When CaFe2As2 (calcium iron arsenide) (I4/mmm, no. 139) is calculated with r²SCAN, the modulus of rigidity (G) is 24 GPa and the tensile modulus is 63 GPa.